Calculated properties

Within r²SCAN with independent particles and HSE06's gap, at long wavelengths, the sodium tin fluoride Na4Sn3F10 [C2/c] is found to have a zero-frequency birefringence at the independent-particle level of 0.049 and a static refractive index in the independent-particle approximation of 1.59.
K2AgAs [Cmcm] was studied in r²SCAN+rVV10 with independent particles and r²SCAN+rVV10's gap, at long wavelengths, where its zero-frequency birefringence at the independent-particle level equals 0.486 and its static refractive index in the independent-particle approximation equals 2.70.